[r²SCAN+rVV10] Sr3SeS2 (P-3m1): isochoric specific heat at 298 K = 0.352 J/(g K)
[DFT (r2SCAN)] Cs2B12Cl12 (cesium dodecachlorododecaborate) (R-3): mean phonon frequency (Cs) = 44 cm-1, mean phonon frequency (B) = 736 cm-1, mean phonon frequency (Cl) = 193 cm-1